When a substitutional Mo impurity at the Nb site (Mo(Nb)) in Ta₂NbN₃ [P6̄] (1 of 6 replaced) is calculated with r2SCAN, the unit-cell edge length a is 5.212 Å, the c lattice constant is 2.911 Å, the ⟨d⟩ from the doped site to its 6 NNs is 2.167 Å and the change in cell volume per atom is -0.276 %.
When a substitutional Ge impurity at the Se site (Ge(Se)) (site 3 of 3) in orthorhombic Cu₂ZnSiSe₄ (1 of 16 replaced) is calculated with r2SCAN, the unit-cell edge length a is 7.824 Å, the lattice parameter b is 6.734 Å, the c lattice constant is 6.445 Å, the ⟨d⟩ from the doped site to its 4 NNs is 2.395 Å and the change in cell volume per atom is 0.392 %.